When an ordered monolayer of the carboxylic acid C11H5F17O2 (R-COOH → RCOO* + ½ H2, R = 1H,1H,2H,2H-perfluorodecyl) on pristine (0001) facet of Co (2-molecule cell, 3.81 molecules/nm²) is calculated with optB88-vdW on rev-vdW-DF2 geometries (remark: not checked against measurements; noisy by about 0.05 eV), the bare-surface work function Φ_0 is 5.24 eV.

When an ordered monolayer of the sulfonic acid C6H6O3S (R-SO3H → RSO3* + ½ H2, R = phenyl) on pristine (111) facet of Ni (2-molecule cell, 4.81 molecules/nm²) is calculated with optB88-vdW on rev-vdW-DF2 geometries (remark: not checked against measurements; noisy by about 0.05 eV), the bare-surface work function Φ_0 is 5.38 eV.

We ran rev-vdW-DF2 on an ordered monolayer of the thiol C11H25NS (R-SH → RS* + ½ H2, R = 11-aminoundecyl) on pristine (100) facet of Cu (2-molecule cell, 5.26 molecules/nm²) (remark: not checked against measurements) and found that its bare-surface work function Φ_0 is 4.82 eV.

When an ordered monolayer of the carboxylic acid C12H22O2 (R-COOH → RCOO* + ½ H2, R = undec-10-enyl) on pristine (111) facet of Al (2-molecule cell, 4.15 molecules/nm²) is calculated with optB88-vdW on rev-vdW-DF2 geometries (remark: not checked against measurements; noisy by about 0.05 eV), the bare-surface work function Φ_0 is 4.21 eV.

We ran rev-vdW-DF2 on an ordered monolayer of the thiol C2H6S (R-SH → RS* + ½ H2, R = ethyl) on bare Ir(111) (4.49 molecules per nm², 2 per cell) (remark: not checked against measurements) and found that its bare-surface work function Φ_0 is 5.79 eV.

When an ordered monolayer of the carboxylic acid C12H22O2 (R-COOH → RCOO* + ½ H2, R = undec-10-enyl) on pristine (100) face of TiN (2-molecule cell, 3.2 molecules/nm²) is calculated with optB88-vdW on rev-vdW-DF2 geometries (remark: not checked against measurements; noisy by about 0.05 eV), the bare-surface work function Φ_0 is 3.19 eV.

When an ordered monolayer of the amine C18H39N (R-NH2 → RNH2*, R = octadecyl) on pristine (111) facet of Ag (2-molecule cell, 3.97 molecules/nm²) is calculated with optB88-vdW on rev-vdW-DF2 geometries (remark: not checked against measurements; noisy by about 0.05 eV), the bare-surface work function Φ_0 is 4.80 eV.

When an ordered monolayer of the thiol C4H10S (R-SH → RS* + ½ H2, R = butyl) on pristine (0001) facet of Ti (2-molecule cell, 5.39 molecules/nm²) is calculated with BEEF-vdW on rev-vdW-DF2 geometries (remark: not checked against measurements; r2SCAN+rVV10's magnetism here may be an artefact), the bare-surface work function Φ_0 is 4.53 eV.

When an ordered monolayer of the amine C8H19N (R-NH2 → RNH2*, R = octyl) on bare θ-TaN(0001), ending in Ta (4.48 molecules per nm², 1 per cell) is calculated with rev-vdW-DF2 (remark: not checked against measurements), the bare-surface work function Φ_0 is 5.31 eV.

When an ordered monolayer of the phosphonic acid C4H11O3P (R-PO(OH)2 → RPO3* + H2, R = butyl) on pristine (110) face of NiAl (2-molecule cell, 3.46 molecules/nm²) is calculated with optB88-vdW on rev-vdW-DF2 geometries (remark: not checked against measurements; noisy by about 0.05 eV), the bare-surface work function Φ_0 is 4.89 eV.

We ran rev-vdW-DF2 on an ordered monolayer of the phosphonic acid C11H25O3P (R-PO(OH)2 → RPO3H* + ½ H2, R = undecyl) on pristine (111) facet of Pt (1-molecule cell, 5 molecules/nm²) (remark: not checked against measurements) and found that its bare-surface work function Φ_0 is 5.98 eV.

When an ordered monolayer of the carboxylic acid C19H38O2 (R-COOH → RCOO* + ½ H2, R = octadecyl) on bare WC(0001), ending in W (1-molecule cell, 4.55 molecules/nm²) is calculated with optB88-vdW on rev-vdW-DF2 geometries (remark: not checked against measurements; noisy by about 0.05 eV), the bare-surface work function Φ_0 is 5.07 eV.

We ran r²SCAN+rVV10 on rev-vdW-DF2 geometries on an ordered monolayer of the amine C12H27N (R-NH2 → RNH2*, R = dodecyl) on bare CoSi2(111), ending in a Si-Co-Si trilayer (4.1 molecules per nm², 2 per cell) (remark: not checked against measurements) and found that its bare-surface work function Φ_0 is 5.34 eV.

When an ordered monolayer of the thiol C7H8S (R-SH → RS* + ½ H2, R = benzyl) on bare Ta(110) (3.72 molecules per nm², 2 per cell) is calculated with BEEF-vdW on rev-vdW-DF2 geometries (remark: not checked against measurements), the bare-surface work function Φ_0 is 5.01 eV.

We ran r²SCAN+rVV10 on rev-vdW-DF2 geometries on an ordered monolayer of the carboxylic acid C9H18O2 (R-COOH → RCOO* + ½ H2, R = octyl) on pristine (110) facet of Nb (1-molecule cell, 4.34 molecules/nm²) (remark: not checked against measurements) and found that its bare-surface work function Φ_0 is 4.68 eV.

When an ordered monolayer of the amine C6H7N (R-NH2 → RNH2*, R = phenyl) on clean β-Mo2N-structure W2N(001), tetragonal phase (2-molecule cell, 3.64 molecules/nm²) is calculated with rev-vdW-DF2 (remark: not checked against measurements), the bare-surface work function Φ_0 is 4.23 eV.